DFT results

Task: estimate the LAK on r2SCAN geometries result for an In atom (bonded to 5 O; 3.52 Å from the defect) at interstitial H (charge -1; as H on metal; nearest metals Ga at 1.6 Å, Zn at 1.7 Å, In at 3.3 Å, Ga at 3.4 Å and In at 3.4 Å) in InGaZnO4 in a low-density amorphous state at 5.24 g/cm³ (remark: such values missed their lab check, which had only other elements; a learned potential made the glass; usually not the lowest form at this charge).
Answer: quadrupole coupling C_Q of ¹¹⁵In 337 MHz